Computed values

Al(CH3)F adsorbate on D0₂₃-type ZrAl3(110), Al termination | rev-vdW-DF2 | d(Al_ads–Zr_surf), shortest: 2.81 Å | minimum Al(ads)-Al(surf) bond distance: 2.85 Å | d(F_ads–Al_surf), shortest: 1.88 Å | adsorbate Al–C bond length: 1.96 Å | adsorbate C–H bond length: 1.10 Å | adsorbate Al–F bond length: 1.87 Å